First-principles data

We ran PBE0@PBE on a neutral C vacancy (VC) (site 2 of 3) in SiC7 (P-42m, tetragonal) (-1% biaxial strain in the (001) plane, 32-atom supercell) (remark: doubtful) and found that its calculated max. energy gap near EF is 2.316 eV.